According to r²SCAN+rVV10, SnKP [No. 186] has a magnetic moment per atom of 0.00 μB/atom.
At the r2SCAN level, rubidium peroxide [No. 71] shows a heat of formation of -1.12 eV atom⁻¹. When it is measured, the formation enthalpy is -472 kJ/mol (298 K).